First-principles data

Within PBEsol, the band of the bend of OH bonded to Si (mixed with the Si-O stretch of OH bonded to Si; motion of the slab's own bonds; the lower in wavenumber of 2 such; 2 modes per cell) at the reacting site after the step O-SiMe3* + MoO2Cl2 → O-MoO2Cl* + SiMe3Cl (earlier: SiMe3(NMe2) binds at O-H and loses NMe2 as HNMe2) on alpha-cristobalite SiO2 (101) surface carrying 4.9 × 10¹⁴ single silanols/cm² (1.6 nm² per periodic cell) (remark: not checked against measurements; the product may have lower forms; less sure, as it couples to atoms that were held; rough, from few k-points) is found to have an infrared intensity (per cell, summed over both in-plane directions) of 530 km/mol.